DFT results

formula, space group, functional, volume [Å³ per atom]
Fe4RuTa, #216, DFT-PBEsol, 12.0